Calculated properties

Calculations on carborundum (SiC) in P63/mmc with DFT (r2SCAN) (remark: doubtful: it includes the strain energy of another functional's geometry) yield an energy difference ΔE with respect to the zincblende phase of 861.8 meV/atom.